* L21 Cu₂TiAl, (110) slab: r²SCAN surface energy per unit area 2.0 J/m^2
* BaSi₆ON₈ in Imm2, #44: r²SCAN crystallographic density Dx 3.77 g/cm³, energy relative to competing phases -9 meV/atom, E_coh 5.99 eV/atom
* cubic perovskite YRh₃B, (221) slab: PBEsol surface energy per unit area 2.5 J/m^2
* Bi₂CrO₄(SeO₄)₂ in C2/c, #15, (011) slab: HSE06, as a correction to r²SCAN+rVV10 (remark: the crystal distorts in a learned potential) HSE06-calculated ionization energy (IE) 8.23 eV, EA (HSE06, most stable surface) 4.53 eV